Computed values

| compound | space group | case | theory | remark | result | experiment |
|---|---|---|---|---|---|---|
| SnCu₂Te₃ | Imm2 | - | r2SCAN+rVV10 | - | enthalpy of formation -0.1 eV atom⁻¹ | SnCu2Te3 (phase not stated): formation enthalpy = -118.7 kJ/mol (298 K, EMF) |
| LiBC(0001) surface | P6₃/mmc | - | band alignment in G0W0 (on r2SCAN's bands) | - | E_vac − E_VBM at the G0W0 level 2.31 eV; electron affinity from one-shot GW 0.63 eV | - |
| Er2Hf2O7 | Fd-3m | - | HSE06 | 4f levels left out | calculated E_g^dir 4.48 eV; calculated band gap including spin-orbit coupling 4.39 eV | - |
| ZnNdSbO | P4/nmm | - | HSE06 | 4f levels left out | calculated E_g 0.8 eV | - |
| Ga₃₂O₄₇Se | C2 | - | B3LYP | - | mean atomic volume 10 Å³/atom | - |
| Ca₄TeS₃ | Pm3̄m | - | HSE06 | - | calculated E_g 3.0 eV | - |
| AlCuLi₂O₄(111) surface | P2/m | - | r2SCAN | on (111), next to Al and O | r2SCAN H₂(g) dissociative chemisorption barrier 1.03 eV; DFT-r2SCAN transition-state energy for bond cleavage in H₂ 1.03 eV; r²SCAN co-adsorption energy of adjacent H₂ fragments 0.92 eV | - |
| BiLa₃O₇ | Cmcm | - | HSE06 | - | calculated E_g^dir 2.99 eV | - |
| SrCu2GeS4 | I-42m | (001) surface | r2SCAN | may be polar | surface energy per unit area 0.9 J m-2 | - |
| Fe2P-type Pt₂Ge | P6̄2m | - | optB86b-vdW | - | net magnetic moment μ 0.0 μB per atom | - |
| CuHg2InSe4 | Cm | interstitial Na | a hydrogen-like model (on r2SCAN+rVV10's band mass) | a hydrogen-like estimate | donor level below the CBM 0.01 eV; deepest defect energy level (above the VBM or below the CBM, whichever is closer) 0.01 eV | - |
| Bi₃SbTe₆ | R3m | V_Bi× defect | r2SCAN+rVV10 | unsure | ΔM_tot per vacancy 0.00 Bohr magnetons | - |
| AgYbGe(101̄1) surface | P6̄2m | - | PBEsol | - | surface energy per unit area 1.2 J m-2 | - |
| BeTa(130) surface | Cmcm | - | r2SCAN | - | work function Φ 4.7 eV | - |
| BaTe₂(112) surface | I4/mcm | - | r2SCAN+rVV10 | - | valence band maximum below the vacuum level 4.0 eV | - |
| Ti₃Hf(0001) surface | P6₃/mmc | slab: large | RPBE | - | CO adsorption energy using the revised PBE functional of Hammer, Hansen and Nørskov -2.836 eV | - |
| TaSi | Immm | - | r2SCAN | - | shear modulus 113 GPa; Young's modulus (Y) 283 GPa | - |
| Ga₈LuGd₇O₂₄ | Cm | - | HSE06 | - | calculated band gap including spin-orbit coupling 5.69 eV | - |
| WBi₆O₁₂ | R3̄ | V_Bi× defect, Bi-rich conditions | r2SCAN | - | defect formation enthalpy ΔH_f 5.1 eV | - |
| AlGa₇Cd₁₆Ag₈S₃₂ | Cm | - | r2SCANh | - | calculated E_g 2.3 eV | - |
| SiPN₃ | Cc | - | HSE06 | - | calculated E_g 5.8 eV | - |
| Sn₂AgP(101̄4) surface | R3̄m | - | r2SCAN | - | surface energy per unit area 0.4 J m-2 | - |
| MnBO3 | C2/c | - | r2SCAN | - | bulk modulus B 162 GPa | - |
| Sr8Cu8BrF31 | Cm | - | r2SCAN+U | - | crystallographic density D_x 4.50 g/cm^3; E_compound − E_competing phases 25 meV per atom | - |